Na2HfBrI5 (space group I4mm) | PBEsol (remark: doubtful) | mean electron effective mass 0.93 electron masses
LiZn2GaO4 (space group I-42m) | PBEsol | elastic Debye temperature 434.1 K
Pd4Au4Ge (space group I4/mmm) | GAM | volume 17.2 Å³ per atom
Pt4AgTi5 (space group Pmmm) | HSE06 | density of states within about 0.4 eV of the Fermi level 0.691 states/eV per atom
ilmenite-type MnNiO3 (space group R-3), -2% biaxial strain in the (0001) plane | PBEsol (remark: without LO-TO splitting) | highest zone-center phonon frequency 654 cm⁻¹
PbSe2 (space group I4/mcm), at 1.5 GPa | PBEsol | lowest optical phonon at the zone centre (negative if imaginary) -48.83 cm⁻¹
ordered InGaS2.5Se0.5 (space group C2) | HSE06 | calculated smallest direct gap 1.042 eV
B20 PtAl, +0.75% [110]/[001] shear strain | EAM (force field) (remark: without LO-TO splitting) | highest zone-center phonon frequency 309 cm⁻¹